[DFT-PBEsol] TaC (space group Fm-3m), randomly placed Mo atoms on Ta sites, 12.0 per 100 lattice sites, or 24% of the Ta sites: typical nearest-neighbour Mo–Mo separation = 2.91 Å, typical nearest-neighbor distance from Mo to Ta = 3.01 Å, typical nearest-neighbor distance from Mo to C = 2.14 Å, typical nearest-neighbour Ta–Ta separation = 3.09 Å, typical nearest-neighbor distance from Ta to C = 2.18 Å, typical nearest-neighbour C–C separation = 3.09 Å